DFT results

[HSE06] zinc-blende GaP, magnesium-sulfur pair (Mg_Ga–S_P), global-minimum configuration found for each charge state (remark: not checked against measurements): ΔE^f (q = 0, hydrostatic, ΔV/V0 = -1.5%) = 56 meV, ΔE^f (q = 0, hydrostatic, ΔV/V0 = +1.5%) = -56 meV, strain-induced change in formation energy of the defect in charge state 0, most favourable orientation, (001) biaxial strain of -2% = 71 meV, strain-induced change in formation energy of the defect in charge state 0, most favourable orientation, (001) biaxial strain of +2% = -97 meV, E_form(ε = -1%) − E_form(ε = 0), uniaxial σ ∥ [110], q = 0, lowest-energy orientation = 17 meV, E_form(ε = +1%) − E_form(ε = 0), uniaxial σ ∥ [110], q = 0, lowest-energy orientation = -25 meV
[rev-vdW-DF2//r²SCAN+rVV10] NH2/H-terminated GaN(10-10), with one NH2 per surface Ga and one H per surface N, reaction NH2* + N2H4 → NHNH2* + NH3 (surface group's replacement), cell cross-section 0.99 nm² parallel to the surface (remark: not checked against measurements; a lower path may exist): Ea from the adsorbed state = 1.78 eV, transition-state energy relative to the separated reactants = 1.26 eV, reverse reaction barrier relative to the adsorbed product state = 1.62 eV
[LDA on r²SCAN+rVV10 geometries] a free-standing (010) film of 6 cation layers cut from brookite (Pbca) TiO2, indexed on a 9.2 × 5.4 × 5.1 Å cell, with 2 H2O taken up on each face per 47 Å² cell (remark: not checked against measurements; sensitive to the arrangement of H): magnitude of the vacuum potential step across the slab = 0.00 eV
[r2SCAN] GaSb in F-43m, (100) biaxial tension, equal in-plane strains, zero out-of-plane normal stress: energy relative to the unstrained crystal at 12% in-plane biaxial strain = 173.2 meV per atom, energy relative to the unstrained crystal at 14% in-plane biaxial strain = 221.9 meV per atom, energy relative to the unstrained crystal at 16% in-plane biaxial strain = 271.3 meV per atom, energy relative to the unstrained crystal at 18% in-plane biaxial strain = 319.8 meV per atom, energy relative to the unstrained crystal at 20% in-plane biaxial strain = 363.6 meV per atom
[PBEsol ΔSCF on r²SCAN+rVV10 geometries] bare m-ZrO2(-111) surface, C atom (bonded to 2 H, C and Ga, and to Zr of the surface) of intact adsorbed GaEt3, coverage 0.75 × 10¹⁴ cm⁻² (remark: not checked against measurements): CLS of C 1s relative to C bonded to 2 H, C and Ga in triethylgallium vapour = -0.91 eV
[RPBE] interfacial diffusion of Zn at the Cu(111)/Ru(0001) coincidence interface, CSL-type match of 13:12 surface cells, in-plane rotation 16.1°, Ru strain -2.7% and -2.7% (remark: the same calculation in r2SCAN missed its lab check; an idealized interface): Em of the Zn–vacancy complex on Cu sites, ∥ [-101] = 0.68 eV, Em of the Zn–vacancy complex on Cu sites, ∥ [1-21] = 0.68 eV, migration energy of the Zn interstitial or interstitialcy along [-101] = 0.37 eV, migration energy of the Zn interstitial or interstitialcy along [1-21] = 0.37 eV
[harmonic transition-state theory on RPBE//rev-vdW-DF2] decomposition of SiH2I2* to SiHI2* + H* over silicon-terminated Mo3Si(110) with preadsorbed iodine (5.9 atoms/nm²), 1.35 nm² of surface per periodic cell (remark: the layer rearranges into a higher form than its reference, and a lower one may exist): log10 kb (s⁻¹ per site, unit coverages) at 300 °C = 10.8
[RPBE-D3//r²SCAN+rVV10] hexafluoroacetylacetone (enol) adsorbed on bare β-Si3N4(0001), coverage 0.67 per nm², reacted: split into C5HO2F6 (on N and Si) and H (on N), 1 O-H bond opened (remark: not checked against measurements; the surface is metastable, as it has a lower form; other products may be lower): reactive chemisorption energy, gas-phase reference (negative = exothermic) = -6.56 eV
[RPBE//r²SCAN+rVV10] H-terminated diamond(100)-(2×1) with one H per dimer atom, etch step Cl2(g) → 2 Cl (near the surface, with no covalent bond to it), with none of the surface's bonds parted (the first reaction of Cl2 near the C-C dimer bond of (*C)2(*CH)CH), simulation cell with a 1.01 nm² cross-section parallel to the surface (remark: not checked against measurements): E_ads of the reactant prior to reaction (more negative = stronger binding) = 0.11 eV
[r²SCAN+rVV10] hydrogenated amorphous silicon, with 10% H (modelled as H12Si108), reaction Si-H + HBr → Si-Br + H2 of one molecule with one Si-H bond, mean over 3 typical bonds (remark: this method missed its lab check on reaction energies; a learned potential made the glass; some cells of the glass have a lower form): final-state energy relative to the free reactant molecule and pristine glass (by-product in the gas phase, negative if exoergic) = -0.21 eV
[r2SCAN] Cu in Fm-3m, interstitial Br, most stable site, Br next to 6 Cu, host Cu displaced off the lattice sites: QTAIM atomic charge q(Br) = -0.46 e, Br Bader volume = 15.9 Å^3
[r2SCAN] amorphous In-Zn oxide (In:Zn = 1:5), 12 O atoms (those within 4 Å of the defect) at an O vacancy (charge +2; the missing O was bonded to 1 In and 3 Zn; nearest metals Zn at 2.0 Å, Zn at 2.2 Å, Zn at 2.5 Å, In at 2.6 Å and In at 3.3 Å) (remark: not checked against measurements; a learned potential made the glass; without the cell's charged background, about 0.2 eV higher per unit of positive charge): mean initial-state chemical shift in O 1s binding energy with respect to the same sites in the defect-free host = 0.32 eV